Calculated properties

Q: What does r2SCAN with half a core hole give for an O atom (neighbours Ga at 1.82 Å (which has 5 O), Ga at 1.85 Å (4 O), In at 2.30 Å (6 O), In at 2.62 Å (6 O)) in amorphous InGaZnO4 (cooled at 270 K/ps) (defect-free, quenched sample 2, 1 eV broadening, energy scale calibrated to ZnO's measured peak) (remark: not checked against measurements; a learned potential made the glass)?
A: The O K-edge absorption cross section at the 1st of 3 peaks is 0.93 Mb, the σ_peak (O K-edge, 2nd of 3 peaks) is 1.19 Mb and the O K-edge XANES intensity at the top of peak 3 of 3 (as a cross section) is 1.20 Mb.